compound, space group, system, method, highest spin magnetic moment among all atomic sites [μ_B]
tetragonal Cr2ReO6, P42/mnm, "(101) surface plane, 8.0 Å thick", HISS, 2.589